DFT results

compound  space group  method  result
Nb<sub>5</sub>S<sub>2</sub>  I4/mmm  vdW-DF-C09  electronic DOS in a window of about ±0.2 eV centered on the Fermi energy 0.683 states/eV per atom
NiCs<sub>4</sub>O<sub>4</sub>  C2/m  r2SCAN  cell volume per atom 23.5 Å^3/atom